| compound | functional | remark | result | observed |
|---|---|---|---|---|
| Im-3m Fe(110) on F-43m ZnSe(110) | r2SCAN+rVV10 with HSE06 band edges | this method failed a lab check: a barrier's change between two metals on one substrate | electron injection barrier 0.362 eV; hole injection barrier 1.98 eV | Fe on ZnSe: Schottky barrier for electrons 1.11 eV (300 K, n-type; average where reported values spread) |
| CuAu(101)/AlF3(10−10) interface | r2SCAN+rVV10 with HSE06 band edges | - | electron injection barrier 2.93 eV | - |
| hexagonal Co(10-10)/tetragonal LaOF(001), lattice match 3 | r2SCAN+rVV10 with HSE06 band edges | this method failed a lab check: a barrier's change between two metals on one substrate | electron injection barrier 3.45 eV; hole injection barrier 2.95 eV | - |
| Pt(111)/quartz-structured GeO2(0001) interface | r2SCAN+rVV10 with HSE06 band edges | - | electron injection barrier 1.22 eV | - |
| fcc Ag(111)/trigonal Cs2PtC2(10-10) | r2SCAN+rVV10 with HSE06 band edges | this method failed a lab check: a barrier's change between two metals on one substrate | electron injection barrier 1.47 eV; hole injection barrier 0.0401 eV | - |
| AlAs(001)–Be interface | r2SCAN with HSE06 band edges | this method failed a lab check: a barrier's change between two contacts on one III–V crystal; this method failed a lab check: a barrier's change between two nitrides or other such compounds on Si or Ge | electron injection barrier 0.704 eV; hole injection barrier 1.29 eV | - |
| cubic MgAg(110)/rhombohedral KSmS2(10-14), lattice match 2 | r2SCAN+rVV10 with HSE06 band edges | this method failed a lab check: a barrier's change between two metals on one substrate; 4f levels left out | electron injection barrier 0.426 eV; hole injection barrier 2.66 eV | - |
| CdS(000-1)–Ho interface | r2SCAN with HSE06 band edges | this method failed a lab check: a barrier's change between two contacts on one III–V crystal; this method failed a lab check: a barrier's change between two nitrides or other such compounds on Si or Ge; 4f levels left out | electron injection barrier 0.155 eV; hole injection barrier 2.01 eV | - |
| β′-NbRu(101)/half-Heusler ZrCoBi(110) | r2SCAN+rVV10 with HSE06 band edges | this method failed a lab check: a barrier's change between two metals on one substrate | electron injection barrier 0.0149 eV; hole injection barrier 1.28 eV | - |
| ZrSi on AlAs(001) | r2SCAN with HSE06 band edges | this method failed a lab check: a barrier's change between two contacts on one III–V crystal; this method failed a lab check: a barrier's change between two nitrides or other such compounds on Si or Ge | electron injection barrier 0.759 eV; hole injection barrier 1.23 eV | - |
| hexagonal Ti(0001)/L-Mg2NF(001), lattice match 3 | r2SCAN+rVV10 with HSE06 band edges | this method failed a lab check: a barrier's change between two metals on one substrate | electron injection barrier 1.01 eV; hole injection barrier 2.66 eV | - |
| Fm-3m TiN(100) on R3m KBrO3(11-20) | r2SCAN+rVV10 with HSE06 band edges | this method failed a lab check: a barrier's change between two metals on one substrate | electron injection barrier 2.25 eV; hole injection barrier 2.53 eV | - |
| trigonal Sb2Te(0001)/antifluorite Li2O(111) | r2SCAN+rVV10 with HSE06 band edges | this method failed a lab check: a barrier's change between two metals on one substrate | electron injection barrier 5.41 eV; hole injection barrier 1.26 eV | - |
| Ag(111)/TiO2-terminated SrTiO3(001) interface | r2SCAN+rVV10 with HSE06 band edges | - | electron injection barrier 0.263 eV | - |
| hexagonal Be(0001)/zircon-type ZrSiO4(100) | r2SCAN+rVV10 with HSE06 band edges | this method failed a lab check: a barrier's change between two metals on one substrate | electron injection barrier 1.58 eV; hole injection barrier 4.91 eV | - |
| cubic LaH2(110)/cubic AlP(110) | r2SCAN+rVV10 with HSE06 band edges | this method failed a lab check: a barrier's change between two metals on one substrate | electron injection barrier 0.0984 eV; hole injection barrier 2.17 eV | - |
| marcasite-type NiSb2(101)/antiperovskite Na3OCl(100) | r2SCAN+rVV10 with HSE06 band edges | this method failed a lab check: a barrier's change between two metals on one substrate | electron injection barrier 0.257 eV; hole injection barrier 3.40 eV | - |
| bcc Na(110)/orthorhombic Zn2SnO4(010) [spinel (110)] | r2SCAN+rVV10 with HSE06 band edges | this method failed a lab check: a barrier's change between two metals on one substrate | electron injection barrier 0.105 eV; hole injection barrier 2.71 eV | - |
| Au(001)/SnO2(110) interface | r2SCAN+rVV10 with HSE06 band edges | - | electron injection barrier 0.0261 eV | Au on SnO2: Schottky barrier for electrons 0.98 eV (298 K, photoresponse) |
| orthorhombic Ru2Si(010)/pyrochlore Gd2Sn2O7(110) | r2SCAN+rVV10 with HSE06 band edges | this method failed a lab check: a barrier's change between two metals on one substrate; 4f levels left out | electron injection barrier 1.33 eV; hole injection barrier 3.23 eV | - |
| hexagonal NbSe2(0001)/tetragonal GeO2(100) | r2SCAN+rVV10 with HSE06 band edges | this method failed a lab check: a barrier's change between two metals on one substrate | electron injection barrier 0.118 eV; hole injection barrier 3.63 eV | - |
| Pmmn RuB2(001) on P63/mmc WS2(0001) | r2SCAN+rVV10 with HSE06 band edges | this method failed a lab check: a barrier's change between two metals on one substrate | electron injection barrier 0.389 eV; hole injection barrier 1.11 eV | - |
| cubic LaRh2(110)/orthorhombic ZrGeTe4(010) | r2SCAN+rVV10 with HSE06 band edges | this method failed a lab check: a barrier's change between two metals on one substrate | electron injection barrier 0.158 eV; hole injection barrier 0.480 eV | - |
| ZrSe3 monolayer supported on Ti(0001) | r2SCAN+rVV10 with HSE06 band edges | the sheet didn't stay whole; this method failed a lab check: a barrier's change between two contacts, against spectra | electron injection barrier 0.0961 eV; hole injection barrier 1.13 eV | - |
| fcc Pt(111)/hexagonal WSe2(0001) | r2SCAN+rVV10 with HSE06 band edges | this method failed a lab check: a barrier's change between two metals on one substrate | electron injection barrier 0.879 eV; hole injection barrier 0.537 eV | - |
| rock-salt HoAs(100)/orthorhombic Ba2ZnAs2(110) | r2SCAN+rVV10 with HSE06 band edges | this method failed a lab check: a barrier's change between two metals on one substrate; 4f levels left out | electron injection barrier 1.00 eV; hole injection barrier 0.117 eV | - |
| GaTe monolayer supported on NiTe2 | r2SCAN+rVV10 with HSE06 band edges | this method failed a lab check: a barrier's change between two contacts, against spectra | electron injection barrier 0.898 eV; hole injection barrier 1.22 eV | - |
| fcc Ag(100)/monoclinic Bi2Se3O10(110), lattice match 2 | r2SCAN+rVV10 with HSE06 band edges | this method failed a lab check: a barrier's change between two metals on one substrate | electron injection barrier 1.11 eV; hole injection barrier 3.58 eV | - |
| Na(110)/BaO-terminated BaZrO3(001) interface | r2SCAN+rVV10 with HSE06 band edges | - | electron injection barrier 0.839 eV | - |
| Mo(110)/Ca-terminated CaZrO3(010) interface | r2SCAN+rVV10 with HSE06 band edges | - | electron injection barrier 1.34 eV | - |
| orthorhombic Co2Si(001)/orthorhombic ScAlN2(100) [wurtzite (11-20)] | r2SCAN+rVV10 with HSE06 band edges | this method failed a lab check: a barrier's change between two metals on one substrate | electron injection barrier 1.74 eV; hole injection barrier 2.47 eV | - |
| monoclinic Pt3Si(10-1)/tetragonal CuBSe2(101) | r2SCAN+rVV10 with HSE06 band edges | this method failed a lab check: a barrier's change between two metals on one substrate | electron injection barrier 1.78 eV; hole injection barrier 0.564 eV | - |